Q: What does optB88-vdW//rev-vdW-DF2 give for CH₃CH₂CH₃ adsorbate on Al/Cu-terminated θ-phase CuAl₂(101) (remark: the same calculation in rev-vdW-DF2 missed its lab check)?
A: The adsorption energy (negative if bound) is -0.34 eV and the formation energy (against CH4(g) and H2(g)) is 0.99 eV.

Q: What does rev-vdW-DF2 give for the reaction CC(O)CO* → CCO* + CO* on Ir(100)?
A: The C-C distance in the transition state (breaking bond) is 1.92 Å, the magnitude of the transition state's imaginary frequency (rigid slab) is 499 cm-1, the net Bader charge on the adsorbate in the transition state is -0.55 e and the zero-point correction to the forward barrier is -0.05 eV.

Q: What does optB88-vdW on rev-vdW-DF2 geometries give for an ordered monolayer of the carboxylic acid C12H25NO2 (R-COOH → RCOO* + ½ H2, R = 11-aminoundecyl) on clean Pt(111) (4.28 molecules/nm², 2 per cell) (remark: this kind of calculation missed its lab check; such changes were mostly too negative; noisy by about 0.05 eV)?
A: The change in work function on coating is -2.67 eV.

Task: estimate the HSE06-D3//r²SCAN+rVV10 result for ZrCp(NMe2)3 adsorbed on hydroxylated β-Ga2O3(010), with 5.8 terminal OH and 5.8 bridging OH per nm² (coverage 0.73 per nm², intact) (remark: not checked against measurements).
Answer: adsorption energy (negative if bound) -1.28 eV